compound, case, functional, remark, (+1/0) charge transition level above the VBM of amorphous ZrO₂ [eV]
near-interfacial O_i defect in an a-ZrO₂/a-Al₂O₃ stack, "5.1 Å into the amorphous Al2O3 from interface 2, bonded to 2 O at charge +2, bonded to 3 Al at charge -2", TASK, one site in one model; one charge is only metastable; the glass itself may hold the carrier; the defect moves or rebonds away from this site; its depth differs with its charge; the same calculation in HSE06 missed its lab check, 0.33